## Si(100)-2×1 with both atoms of every dimer capped by a single H, reaction Si-H* + HfCl4 → Si-Cl* + HfHCl3 (ligand's swap with surface hydrogen), 1.18 nm² cell
transition-state theory on ωB97M-V//r2SCAN+rVV10 results
remark: not checked against measurements; the products lie above the transition state
base-10 logarithm of the rate constant (s⁻¹) at 300 °C, with the adsorbed state as the initial state: 1.4
base-10 logarithm of the rate constant (s⁻¹) at 400 °C, with the adsorbed state as the initial state: 3.0

## H-covered Si(001)-2×1, reaction GeCl2(g) + H* → GeHCl2* (insertion in a surface bond) at a surface Ge atom next to Si, 2.36 nm² cell
transition-state theory on HSE06-D3(BJ)//r2SCAN+rVV10 results
remark: not checked against measurements
log_10 k(800 °C) for barrier crossing by the adsorbed reactant (k in s⁻¹): 6.7
log_10 k(1000 °C) for barrier crossing by the adsorbed reactant (k in s⁻¹): 7.6

## OH-terminated α-cristobalite SiO2(101), 4.9 single SiOH/nm², reaction O-Ta(NMe2)4* + H → O-Ta(NMe2)3* + HNMe2 (ligand's removal by a hydrogen atom; following O-H* + Ta(NMe2)5 → O-Ta(NMe2)4* + HNMe2; the grafted Ta is bonded to one O of the surface), 1.63 nm² cell
transition-state theory on rev-vdW-DF2//r2SCAN+rVV10 results
remark: not checked against measurements; an electron probably moves on adsorption; the surface has already gained unpaired spins
base-10 logarithm of the rate constant (s⁻¹) at 100 °C, with the adsorbed state as the initial state: 9.1
base-10 logarithm of the rate constant (s⁻¹) at 200 °C, with the adsorbed state as the initial state: 10.0
base-10 logarithm of the rate constant (s⁻¹) at 300 °C, with the adsorbed state as the initial state: 10.6
base-10 logarithm of the rate constant (s⁻¹) at 400 °C, with the adsorbed state as the initial state: 11.0

## amorphous Si3N4 with 4.3 NH2 and 4.3 NH per nm², etch step (*N)3SiF + HF(g) + H2O(g) → (*N)2SiF2 + *NH + H2O(g) (HF breaking the Si-N back bond, with H2O as the proton's relay), at a site where one Si atom starts bonded to F at 1.59, N at 1.73, N at 1.76, N at 1.78 Å, 1.16 nm² cell
transition-state theory on r2SCAN+rVV10 results
remark: this method missed its lab check on barriers; its edge-sharing tetrahedra may be unusually reactive; one patch of a glass that a learned potential made; one site of one small amorphous model; the surface is metastable, as it has a lower form
base-10 logarithm of the forward rate constant in s⁻¹ at 25 °C, with the adsorbed state as the initial state: -8.0
base-10 logarithm of the forward rate constant in s⁻¹ at 250 °C, with the adsorbed state as the initial state: 1.1
base-10 logarithm of the forward rate constant in s⁻¹ at 600 °C, with the adsorbed state as the initial state: 5.9

## H-covered GaN(0001)-2×2 with N adatoms, reaction CH3(g) + H* → CH4(g) (abstraction by a radical) at a surface N adatom, 1.05 nm² cell
transition-state theory on HSE06-D3(BJ)//r2SCAN+rVV10 results
remark: r2SCAN+rVV10 missed its lab check on barriers; a higher saddle may lie on the way; an electron probably moves on adsorption; the barrier may be largely the molecule's release from another site; the surface has already gained unpaired spins
base-10 logarithm of the rate constant (s⁻¹) at 700 °C, with the adsorbed state as the initial state: 6.8
base-10 logarithm of the rate constant (s⁻¹) at 900 °C, with the adsorbed state as the initial state: 8.0
base-10 logarithm of the rate constant (s⁻¹) at 1100 °C, with the adsorbed state as the initial state: 8.8

## otherwise clean 2×1-reconstructed Ge(001) under an in-plane strain of +1.5%, reaction Cl* + H* → HCl(g) (recombinative desorption) at neighbouring atoms of two dimers in one row (Ge-Cl and Ge-H), 2.64 nm² cell
transition-state theory on r2SCAN+rVV10 results
remark: this method missed its lab check on barriers; the products lie above the transition state
log k (base 10, s⁻¹), 300 °C: 0.7
log k (base 10, s⁻¹), 400 °C: 2.5
log k (base 10, s⁻¹), 500 °C: 3.9